Computed values

Calculations on Li3Cu in Pmm2 with GGA-PBEsol (remark: without LO-TO splitting) yield a highest phonon wavenumber at q = 0 (without LO–TO splitting) of 441 1/cm.